A surface Rh atom (bonded to H and 9 Rh, and to Si of the adsorbate; 0.1 Å above the adsorbate-free surface's top heavy atom; one of 3 alike) beside reacted SiH3Cl (split into ClSi (on Rh) and 3 × H (on Rh)) on adsorbate-free Rh(111) (θ = 1.01 nm⁻²) was studied in PBEsol ΔSCF on r²SCAN+rVV10 geometries (remark: its lab check passed, but had no case like this; other products may be lower), where its Rh 3d5/2 core-electron binding energy (CEBE) from EF on a scale anchored to one measured line equals 306.99 eV and its Rh 3d5/2 binding energy shift relative to the substrate peak equals -0.23 eV.